DFT results

SrCaPt2Ga [Imm2] by PET-MAD-S 1.6 (machine-learned potential) -> volume per atom 22 Å³ per atom
Ti-Rh-Cu compound Ti$_{4}$RhCu [Cmmm] by optB86b-vdW (remark: doubtful: it includes the strain energy of another functional's geometry) -> ΔE$_{f}$ -0.4 eV atom⁻¹